DFT results

Compound	Space group	Functional	Lowest optical phonon at the zone centre (negative if imaginary) [cm⁻¹]	Mean lattice thermal conductivity at 300 K [W/(m K)]	Lattice thermal conductivity across the c axis at 300 K [W/(m K)]	Lattice thermal conductivity along the c axis at 300 K [W/(m K)]	Mean lattice thermal conductivity at 300 K with a single isotope of each element [W/(m K)]
GaAl2BN4	I-42m	PET-MAD-S 1.6 (machine-learned potential)	270.4	69.72	74.50	60.15	72.72